NbC2O4 (Cm) by r2SCAN, of the electrons alone, at long wavelengths → optical anisotropy Δn 0.273, index of refraction (n) 2.052
defect chalcopyrite ZnGa<sub>2</sub>Te<sub>4</sub> (I-4) by r2SCAN, of the electrons alone, at long wavelengths → optical anisotropy Δn 0.026, index of refraction (n) 3.014